Within r²SCAN, barium thiocyanate in C2/c, monoclinic is found to have a shear modulus of elasticity of 10 GPa and a Young's modulus E of 25 GPa.
Within HSE, Ag16Cu8NiO4(PO4)7 in P1, triclinic is found to have a calculated band-gap energy of 0.67 eV.
CsBiSiS4 in P21/c, monoclinic was studied in r²SCAN, where its crystallographic density Dx equals 4.05 g/cm^3, its energy above the convex hull of competing phases equals -30 meV/atom and its cohesive energy of the solid equals 3.73 eV atom⁻¹. When CsBiSiS4 (P21/c) is measured, the density is 4.225 g/cm³ (monoclinic, 153 K, from X-ray cell).
A neutral missing sulfur atom (v_S) in PbSnS2 in Pmc21, orthorhombic was studied in HSE06+D3, where its total magnetic moment difference (cell with one vacancy minus perfect cell) equals 0.00 Bohr magnetons.
Within r²SCAN, Zr12Nb4C15O in R3m, rhombohedral (spin polarisation off) is found to have a calculated band-gap energy of 0.00 eV.
Within r²SCAN+rVV10, Sr4Bi3 in I-43d, cubic is found to have a magnetization M of 0.00 μB per atom.
Zr4NbC4 in I4/m, tetragonal was studied in GGA-PBEsol, where its bulk modulus B0 equals 204 GPa.
Within r²SCAN, silicon at an interstitial site (Si_i) in orthorhombic PZO is found to have a ΔV_rel(Si_i) of 25.3 Å^3 and a Δμ_tot of the cell upon incorporation of a single Si atom of 0.00 Bohr magnetons.
W2Ga5 in P4/mbm, tetragonal was studied in r²SCAN, where its crystallographic density Dx equals 10.68 g/cm^3, its energy above the convex hull of competing phases equals 125 meV/atom, its cohesive energy of the solid equals 4.26 eV atom⁻¹ and its D(EF) equals 0.40 per eV per atom.
Pd2Se3 in Pmmn, orthorhombic was studied in DD-r²SCANH with spin-orbit coupling, where its DD-r2SCANH minimum direct gap minus fundamental gap equals 0.23 eV.
ScNi2Al in Fm-3m, cubic (compare: mixture) was studied in GGA-PBEsol, where its V_PBEsol equals 13.37 A^3/atom and its PBEsol formation energy equals -0.637 eV atom⁻¹.
Within HSE, Ag2(NO3)Br in Pnma, orthorhombic is found to have a calculated band-gap energy of 3.12 eV.
Pt3Sn2Sb4 in Pm, monoclinic was studied in GGA-PBEsol, where its bulk modulus B0 equals 109 GPa.
Within r²SCAN, the (100) surface of Zr3P in P42/n is found to have an electron work function of 3.34 eV.
Within r²SCANh, Mg15NiS16 in Im-3m, cubic is found to have a volume per atom of 17.4 A^3/atom.
Within r²SCAN, the (010) face of ordered Zr0.5Ti0.5O2 in P2/c, monoclinic is found to have a γ_surf of 0.74 J/m^2.